Boltzmann equation in r2SCAN+U, with Mg's mass set to 58.7 predicts that MgNi4O8 (space group R-3m, rhombohedral) (temperature: 300, mass of: Mg, mass: 58.7) (remark: without scattering by spins) has a κl,avg (300 K, BTE, r2SCAN+U, mass of one element modified) of 24.29 W m-1 K-1, a κL along the highest-κL direction with one element's mass modified (BTE, r²SCAN+U, 300 K) of 32.00 W m-1 K-1, a lattice thermal conductivity along the least conductive direction at 300 K (BTE, r2SCAN+U, atomic mass of one element modified) of 8.86 W m-1 K-1, a ratio of κph in the most conductive direction to that in the least conductive at 300 K with one element assigned a different mass (BTE, r2SCAN with Hubbard U) of 3.61, a mean lattice thermal conductivity κl at 300 K with all elements monoisotopic and one assigned a different mass (Boltzmann transport, r2SCAN with a Hubbard U) of 25.42 W m-1 K-1 and a lattice thermal conductivity along the a axis at 300 K from the Boltzmann transport equation using r²SCAN+U, with the mass of one element altered of 32.00 W m-1 K-1.

Boltzmann equation in r2SCAN+U, with Mg's mass set to 40.1 predicts that MgMo2O4 (space group Fd-3m) (temperature: 300, mass of: Mg, mass: 40.1) (remark: without scattering by spins) has a κl,avg (300 K, BTE, r2SCAN+U, mass of one element modified) of 31.41 W m-1 K-1, a κL along the highest-κL direction with one element's mass modified (BTE, r²SCAN+U, 300 K) of 31.41 W m-1 K-1, a lattice thermal conductivity along the least conductive direction at 300 K (BTE, r2SCAN+U, atomic mass of one element modified) of 31.41 W m-1 K-1, a ratio of κph in the most conductive direction to that in the least conductive at 300 K with one element assigned a different mass (BTE, r2SCAN with Hubbard U) of 1.00, a mean lattice thermal conductivity κl at 300 K with all elements monoisotopic and one assigned a different mass (Boltzmann transport, r2SCAN with a Hubbard U) of 33.64 W m-1 K-1 and a lattice thermal conductivity along the a axis at 300 K from the Boltzmann transport equation using r²SCAN+U, with the mass of one element altered of 31.41 W m-1 K-1.

Boltzmann equation in r2SCAN+U, with Ca's mass set to 20 gives CaO5V2 (space group Pmmn, orthorhombic) (temperature: 300, mass of: Ca, mass: 20.0) (remark: without scattering by spins) a κl,avg (300 K, BTE, r2SCAN+U, mass of one element modified) of 7.01 W m-1 K-1, a κL along the highest-κL direction with one element's mass modified (BTE, r²SCAN+U, 300 K) of 9.19 W m-1 K-1, a lattice thermal conductivity along the least conductive direction at 300 K (BTE, r2SCAN+U, atomic mass of one element modified) of 4.74 W m-1 K-1, a ratio of κph in the most conductive direction to that in the least conductive at 300 K with one element assigned a different mass (BTE, r2SCAN with Hubbard U) of 1.94, a mean lattice thermal conductivity κl at 300 K with all elements monoisotopic and one assigned a different mass (Boltzmann transport, r2SCAN with a Hubbard U) of 7.04 W m-1 K-1 and a lattice thermal conductivity along the a axis at 300 K from the Boltzmann transport equation using r²SCAN+U, with the mass of one element altered of 7.09 W m-1 K-1.

Boltzmann equation in r2SCAN+U, with Mg's mass set to 300 gives MgMnO7P2 (space group C2, monoclinic) (temperature: 300, mass of: Mg, mass: 300.0) (remark: without scattering by spins) a κl,avg (300 K, BTE, r2SCAN+U, mass of one element modified) of 1.47 W m-1 K-1, a κL along the highest-κL direction with one element's mass modified (BTE, r²SCAN+U, 300 K) of 1.68 W m-1 K-1, a lattice thermal conductivity along the least conductive direction at 300 K (BTE, r2SCAN+U, atomic mass of one element modified) of 1.20 W m-1 K-1, a ratio of κph in the most conductive direction to that in the least conductive at 300 K with one element assigned a different mass (BTE, r2SCAN with Hubbard U) of 1.40, a mean lattice thermal conductivity κl at 300 K with all elements monoisotopic and one assigned a different mass (Boltzmann transport, r2SCAN with a Hubbard U) of 1.47 W m-1 K-1 and a lattice thermal conductivity along the a axis at 300 K from the Boltzmann transport equation using r²SCAN+U, with the mass of one element altered of 1.52 W m-1 K-1.

Boltzmann equation in r2SCAN+U, with Mg's mass set to 40.1 gives Mg4O5V (space group R-3m, rhombohedral) (temperature: 300, mass of: Mg, mass: 40.1) (remark: without scattering by spins) a κl,avg (300 K, BTE, r2SCAN+U, mass of one element modified) of 22.85 W m-1 K-1, a κL along the highest-κL direction with one element's mass modified (BTE, r²SCAN+U, 300 K) of 23.61 W m-1 K-1, a lattice thermal conductivity along the least conductive direction at 300 K (BTE, r2SCAN+U, atomic mass of one element modified) of 21.34 W m-1 K-1, a ratio of κph in the most conductive direction to that in the least conductive at 300 K with one element assigned a different mass (BTE, r2SCAN with Hubbard U) of 1.11, a mean lattice thermal conductivity κl at 300 K with all elements monoisotopic and one assigned a different mass (Boltzmann transport, r2SCAN with a Hubbard U) of 23.99 W m-1 K-1 and a lattice thermal conductivity along the a axis at 300 K from the Boltzmann transport equation using r²SCAN+U, with the mass of one element altered of 23.61 W m-1 K-1.

Boltzmann equation in r2SCAN+U, with Y's mass set to 138.9 gives YMoO3 (space group Pnma) (temperature: 300, mass of: Y, mass: 138.9) (remark: without scattering by spins) a κl,avg (300 K, BTE, r2SCAN+U, mass of one element modified) of 1.80 W m-1 K-1, a κL along the highest-κL direction with one element's mass modified (BTE, r²SCAN+U, 300 K) of 1.97 W m-1 K-1, a lattice thermal conductivity along the least conductive direction at 300 K (BTE, r2SCAN+U, atomic mass of one element modified) of 1.46 W m-1 K-1, a ratio of κph in the most conductive direction to that in the least conductive at 300 K with one element assigned a different mass (BTE, r2SCAN with Hubbard U) of 1.34, a mean lattice thermal conductivity κl at 300 K with all elements monoisotopic and one assigned a different mass (Boltzmann transport, r2SCAN with a Hubbard U) of 1.82 W m-1 K-1 and a lattice thermal conductivity along the a axis at 300 K from the Boltzmann transport equation using r²SCAN+U, with the mass of one element altered of 1.97 W m-1 K-1.

Boltzmann equation in r2SCAN+U, with Mo's mass set to 118.7 predicts that majindeite (Mg2Mo3O8) (temperature: 300, mass of: Mo, mass: 118.7) has a κl,avg (300 K, BTE, r2SCAN+U, mass of one element modified) of 18.42 W m-1 K-1, a κL along the highest-κL direction with one element's mass modified (BTE, r²SCAN+U, 300 K) of 21.96 W m-1 K-1, a lattice thermal conductivity along the least conductive direction at 300 K (BTE, r2SCAN+U, atomic mass of one element modified) of 11.34 W m-1 K-1, a ratio of κph in the most conductive direction to that in the least conductive at 300 K with one element assigned a different mass (BTE, r2SCAN with Hubbard U) of 1.94, a mean lattice thermal conductivity κl at 300 K with all elements monoisotopic and one assigned a different mass (Boltzmann transport, r2SCAN with a Hubbard U) of 19.52 W m-1 K-1 and a r2SCAN+U BTE mode-averaged phonon linewidth normalized by frequency at 300 K with mass substitution on one element of 0.84 %.

Boltzmann equation in r2SCAN+U, with Bi's mass set to 55 gives BiMnO5V (space group P-1, triclinic) (temperature: 300, mass of: Bi, mass: 55.0) (remark: without scattering by spins) a κl,avg (300 K, BTE, r2SCAN+U, mass of one element modified) of 3.86 W m-1 K-1, a κL along the highest-κL direction with one element's mass modified (BTE, r²SCAN+U, 300 K) of 4.60 W m-1 K-1, a lattice thermal conductivity along the least conductive direction at 300 K (BTE, r2SCAN+U, atomic mass of one element modified) of 2.76 W m-1 K-1, a ratio of κph in the most conductive direction to that in the least conductive at 300 K with one element assigned a different mass (BTE, r2SCAN with Hubbard U) of 1.67, a mean lattice thermal conductivity κl at 300 K with all elements monoisotopic and one assigned a different mass (Boltzmann transport, r2SCAN with a Hubbard U) of 3.86 W m-1 K-1 and a lattice thermal conductivity along the a axis at 300 K from the Boltzmann transport equation using r²SCAN+U, with the mass of one element altered of 4.14 W m-1 K-1.